First-principles data

compound  system  method  remark  result
SiO₂ film on the Si(001) substrate in model 2  mean line of the regular Si atoms inside the Si in a stack  HSE06 ΔSCF  one small model of the interface  core-level Si 2p binding energy (from the valence band maximum of Si, calibrated to one measured line) 99.14 eV
amorphous HfO₂ sandwiched between Ti₃AlC(001) electrodes  added Si atom (bonded to 4 O at 1.61 to 1.66 Å; 3.2 Å into the amorphous HfO2 from the electrode's outer plane) at Si on Hf's site (3.2 Å into the amorphous HfO2 from the electrode's outer plane) in a stack  PBEsol ΔSCF on r²SCAN geometries  atoms' shifts narrowly missed their lab check; one small model of the interface; the stack's own moments are left out; the oxide's binding energies are probably too high  core-level Si 2p binding energy (from the Fermi level, calibrated to one measured line) 103.46 eV
amorphous SiO₂ sandwiched between TiN(001) electrodes with 1.7 additional O atoms/nm²  Si atom (bonded to 2 O at 1.63 to 1.73 Å, 1 C at 1.74 Å and 1 N at 1.83 Å; bonded to the added C; 1.9 Å into the amorphous SiO2 from the electrode's outer plane) at C on O's site (2.7 Å into the amorphous SiO2 from the electrode's outer plane) in a stack  PBEsol ΔSCF on r²SCAN geometries  atoms' shifts narrowly missed their lab check; one small model of the interface; atoms move off their sites; the oxide's binding energies are probably too high  core-level Si 2p binding energy (from the Fermi level, calibrated to one measured line) 101.62 eV